DFT results

With r2SCAN, we obtain for CaLuNi2Al4 (Amm2) a bare intraband plasma frequency ħω_p of 4.24 eV, a minimum principal-axis bare plasma energy ħω_p,min of 3.66 eV, a lowest plasmon energy of 14.59 eV, a −ε′/ε″ (633 nm) of 0.02, a solar absorptance of an opaque sample of 42 % and a T_lum (film thickness 10 nm) of 26 %.
Calculations on ordered ScAs0.75P0.25 (Cmmm) with r2SCAN yield a bare intraband plasma frequency ħω_p of 2.56 eV, a lowest plasmon energy of 0.64 eV, a width of the transparent region above the plasmon frequency of 0.00 eV, a solar absorptance of an opaque sample of 58 %, a T_lum (film thickness 10 nm) of 32 % and a hyperbolic spectral bandwidth Δ(ħω) of 0.00 eV.
Calculations on Ba2Pt (P42/mnm) with r2SCAN yield a bare intraband plasma frequency ħω_p of 2.03 eV, a minimum principal-axis bare plasma energy ħω_p,min of 1.97 eV, a lowest plasmon energy of 6.55 eV, a −ε′/ε″ (633 nm) of 0.56, a solar absorptance of an opaque sample of 54 % and a T_lum (film thickness 10 nm) of 58 %.
With r2SCAN, we obtain for CoIrSn4 (P4/mmm) a bare intraband plasma frequency ħω_p of 4.84 eV, a minimum principal-axis bare plasma energy ħω_p,min of 4.18 eV, a lowest plasmon energy of 15.76 eV, a solar absorptance of an opaque sample of 43 %, a T_lum (film thickness 10 nm) of 24 % and a hyperbolic spectral bandwidth Δ(ħω) of 0.00 eV.
Calculations on NbMo8 (I4/mmm) with r2SCAN yield a bare intraband plasma frequency ħω_p of 7.49 eV, a minimum principal-axis bare plasma energy ħω_p,min of 7.36 eV, a lowest plasmon energy of 11.14 eV, a −ε′/ε″ (633 nm) of 0.04, a solar absorptance of an opaque sample of 33 % and a T_lum (film thickness 10 nm) of 14 %.
Calculations on IrAl3 (P63/mmc) with r2SCAN yield a bare intraband plasma frequency ħω_p of 3.41 eV, a minimum principal-axis bare plasma energy ħω_p,min of 3.33 eV, a lowest plasmon energy of 19.68 eV, a solar absorptance of an opaque sample of 62 %, a T_lum (film thickness 10 nm) of 37 % and a hyperbolic spectral bandwidth Δ(ħω) of 0.00 eV.
With r2SCAN, we obtain for CaScPd2 (P4/mmm) a bare intraband plasma frequency ħω_p of 5.59 eV, a minimum principal-axis bare plasma energy ħω_p,min of 5.54 eV, a lowest plasmon energy of 10.27 eV, a −ε′/ε″ (633 nm) of 1.1, a solar absorptance of an opaque sample of 35 % and a T_lum (film thickness 10 nm) of 50 %.
With r2SCAN, we obtain for rhombohedral Gd2Fe17 (R-3m) a bare intraband plasma frequency ħω_p of 3.27 eV, a lowest plasmon energy of 8.69 eV, a −ε′/ε″ (633 nm) of 0.03, a solar absorptance of an opaque sample of 41 %, a T_lum (film thickness 10 nm) of 23 % and a hyperbolic spectral bandwidth Δ(ħω) of 0.00 eV.